{"formula": "Li(110)/corundum-type Al2O3(11−20) interface", "xc": "r2SCAN+rVV10", "equilibrium interfacial distance d_0 [angstrom]": 1.50}
{"formula": "Ta(110)/HfC(110) interface", "xc": "r2SCAN+rVV10", "equilibrium interfacial distance d_0 [angstrom]": 1.25}
{"formula": "Pd(001)/baddeleyite-type ZrO2(−111) interface", "xc": "r2SCAN+rVV10", "equilibrium interfacial distance d_0 [angstrom]": 1.57}
{"formula": "NiAl(110)/α-silicon nitride-type Si3N4(10−10) interface", "xc": "r2SCAN+rVV10", "equilibrium interfacial distance d_0 [angstrom]": 1.94}
{"formula": "Ni(001)/ZnO(10−10) interface", "xc": "r2SCAN+rVV10", "equilibrium interfacial distance d_0 [angstrom]": 1.85}
{"formula": "Ag(001) on NaF(001) (rock salt structure)", "xc": "r2SCAN+rVV10", "equilibrium interfacial distance d_0 [angstrom]": 2.98}
{"formula": "CuZn(110)/B2O3(01−11) interface", "xc": "r2SCAN+rVV10", "equilibrium interfacial distance d_0 [angstrom]": 2.56}
{"formula": "Cr(110)/corundum-type Al2O3(01−12) interface", "xc": "r2SCAN+rVV10", "equilibrium interfacial distance d_0 [angstrom]": 1.92}
{"formula": "Pb(111) on Ta2O5(110) (B-type pentoxide structure)", "xc": "r2SCAN+rVV10", "equilibrium interfacial distance d_0 [angstrom]": 2.40}
{"formula": "Ga(010) on NbN(110) (rock salt structure)", "xc": "r2SCAN+rVV10", "equilibrium interfacial distance d_0 [angstrom]": 2.13}
{"formula": "Re(0001)/BeAl2O4(100) interface", "xc": "r2SCAN+rVV10", "equilibrium interfacial distance d_0 [angstrom]": 2.08}
{"formula": "Cu(111)/Al2SiO5(001) interface", "xc": "r2SCAN+rVV10", "equilibrium interfacial distance d_0 [angstrom]": 1.90}
{"formula": "Nb(110)/NaF(110) interface", "xc": "r2SCAN+rVV10", "equilibrium interfacial distance d_0 [angstrom]": 2.48}
{"formula": "TiAl(101) on Zr-ended SrZrO3(010) (orthorhombic perovskite structure)", "xc": "r2SCAN+rVV10", "equilibrium interfacial distance d_0 [angstrom]": 2.00}
{"formula": "Cu(111)/YOF(0001) interface", "xc": "r2SCAN+rVV10", "equilibrium interfacial distance d_0 [angstrom]": 2.43}
{"formula": "Ru(0001) on Al-ended V2AlC(0001) (211 MAX structure)", "xc": "r2SCAN+rVV10", "equilibrium interfacial distance d_0 [angstrom]": 2.08}